Calculated properties

GaB2N2P [I-4m2], -1.2% biaxial strain in the (001) plane; PET-OMat-S (machine-learned potential); average volume per atom: 10 Å^3/atom
Hf2TiTe6 (hafnium titanium telluride) [R-3]; optB88-vdW; formation enthalpy: -0.9 eV/atom
LuAgCuZn3 intermetallic [Amm2]; r2SCAN; calculated electronic band gap: 0.0 eV
BaRh2Sb (barium rhodium antimonide) [R-3m]; HSE06; formation enthalpy: -0.8 eV/atom